DFT results

compound, space group, system, functional, remark, result
monoclinic zirconium oxide, -, "Nb_Zr-La_Zr associate, charge +1, spin 1/2, about C1 symmetry, nucleus: O with 2 Zr at 2.06 to 2.11 Å, 1 O at 2.10 Å and 1 La at 2.36 Å, 2.1 Å from the atom with the most spin", PBEsol on HSE06 geometries, "a lower, rearranged state exists", ¹⁷O hyperfine coupling (Axx + Ayy + Azz)/3 -38.4 MHz; ¹⁷O anisotropic hfi parameter (A∥ − a)/2 -65.7 MHz; quadrupolar coupling constant χ of oxygen-17 -6.17 MHz; Voronoi spin population of the atom 0.412 electrons
alpha-aluminium oxide, "R3̄c, no. 167", "Oᵢ-Ga_Al associate, charge +1, spin 1/2, about C1 symmetry, nucleus: O with 1 O at 1.32 Å and 1 Al at 1.77 Å, part of the defect and with the most spin", HSE, -, ¹⁷O hyperfine coupling (Axx + Ayy + Azz)/3 -40.9 MHz; ¹⁷O anisotropic hfi parameter (A∥ − a)/2 -98.6 MHz; quadrupolar coupling constant χ of oxygen-17 15.8 MHz; quadrupolar asymmetry parameter ηQ 0.78; Voronoi spin population of the atom 0.530 electrons; atomic s spin population ρs (PAW sphere) 0.008 electrons
hexagonal La2O3, P-3m1, "Zr on La's site next to a vacancy of O, charge -2, spin 3/2, on the O site with 4 La at a mean 2.39 Å, about C3v symmetry, nucleus: O with 4 La at 2.35 to 2.43 Å, 2.39 Å from the atom with the most spin, mean of 6 alike", DD-PBE0 on HSE06 geometries, -, ¹⁷O hyperfine coupling (Axx + Ayy + Azz)/3 -0.48 MHz; ¹⁷O anisotropic hfi parameter (A∥ − a)/2 -0.65 MHz; quadrupolar coupling constant χ of oxygen-17 0.59 MHz; Voronoi spin population of the atom 0.047 electrons
monoclinic hafnium dioxide, "P2₁/c, no. 14", "Si_Hf-Nb_Hf associate, charge -2, spin 1/2, about C1 symmetry, nucleus: O with 1 Si at 1.68 Å and 2 Hf at 2.11 to 2.19 Å, 4.43 Å from the atom with the most spin", r2SCAN on HSE06 geometries, may be spin-contaminated; in a test radical the isotropic part was over 25% off the all-electron value, ¹⁷O hyperfine coupling (Axx + Ayy + Azz)/3 63.8 MHz; ¹⁷O anisotropic hfi parameter (A∥ − a)/2 8.50 MHz
MgO, Fm-3m, "Ga on Mg's site next to Ti on Mg's site, charge 0, spin 1/2, about C2v symmetry, nucleus: O with 1 Ga at 2.08 Å and 5 Mg at 2.12 to 2.15 Å, 4.35 Å from the atom with the most spin, mean of 2 alike", r2SCAN on HSE06 geometries, this charge is never the stable one; in a test radical the isotropic part was over 25% off the all-electron value, ¹⁷O hyperfine coupling (Axx + Ayy + Azz)/3 16.3 MHz; ¹⁷O anisotropic hfi parameter (A∥ − a)/2 1.71 MHz
B4 zinc(II) oxide, -, "S_O-Na_Zn associate, charge 0, spin 1/2, about C3v symmetry, nucleus: O with 3 Zn at 1.91 to 1.94 Å and 1 Na at 2.13 Å, 3.44 Å from the atom with the most spin, mean of 3 alike", DD-PBE0 on HSE06 geometries, this charge is never the stable one, ¹⁷O hyperfine coupling (Axx + Ayy + Azz)/3 -4.90 MHz; ¹⁷O anisotropic hfi parameter (A∥ − a)/2 -6.62 MHz; quadrupolar coupling constant χ of oxygen-17 3.72 MHz; Voronoi spin population of the atom 0.039 electrons
ordered Hf₀.₅Zr₀.₅O₂, "Pc, no. 7", "Hᵢ-Ta_Hf associate, polar orthorhombic phase, Hf and Zr in alternate (001) planes, charge +1, spin 1/2, about C1 symmetry, nucleus: O with 1 Ta at 2.13 Å, 2 Zr at 2.16 to 2.26 Å, 1 Hf at 2.26 Å and 1 H at 2.43 Å, 2.13 Å from the atom with the most spin", HSE, this charge is never the stable one, ¹⁷O hyperfine coupling (Axx + Ayy + Azz)/3 1.57 MHz; ¹⁷O anisotropic hfi parameter (A∥ − a)/2 -4.04 MHz; quadrupolar coupling constant χ of oxygen-17 0.95 MHz; quadrupolar asymmetry parameter ηQ 0.35; Voronoi spin population of the atom 0.039 electrons; PAW-sphere p spin population of the atom 0.008 electrons
HfSiO₄ (hafnium orthosilicate), "I4₁/amd, no. 141", "P_Si-F_O associate, charge +1, spin 1/2, about Cs symmetry, nucleus: O with 1 Si at 1.65 Å and 2 Hf at 2.16 to 2.24 Å, 2.57 Å from the atom with the most spin", HSE, this charge is never the stable one, ¹⁷O hyperfine coupling (Axx + Ayy + Azz)/3 -35.4 MHz; ¹⁷O anisotropic hfi parameter (A∥ − a)/2 -10.2 MHz; quadrupolar coupling constant χ of oxygen-17 3.18 MHz; quadrupolar asymmetry parameter ηQ 0.86; Voronoi spin population of the atom 0.067 electrons; atomic s spin population ρs (PAW sphere) 0.004 electrons